With PBEsol with spin–orbit coupling, we obtain for Sc3PtAl3Ge2 (space group P-62m, no. 189) a superconducting Tc (mu* = 0.10) of 2.2 K and a superconducting Tc (mu* = 0.16) of 0.58 K. Calculations on La2PdCuGe4 (space group Amm2, no. 38) with DFT-r2SCAN yield a superconducting Tc (mu* = 0.10) of 1.2 K and a superconducting Tc (mu* = 0.16) of 0.29 K.